Q: What does r²SCAN+D4 give for YCI [#14]?
A: The calculated density is 4.98 g/cm^3, the energy relative to competing phases is 15 meV atom⁻¹ and the electronic density of states at the Fermi level N(EF) is 0.12 per eV per atom.

Q: What does phonons alone in r²SCAN, at 300 K give for Li2CaN [#156] (spin-orbit: if heavy)?
A: The ρph(300 K) from r2SCAN with any SOC correction is 28.25 μΩ·cm and the electron mean free path λ at 300 K (r2SCAN, with any SOC correction) is 12.4 nm.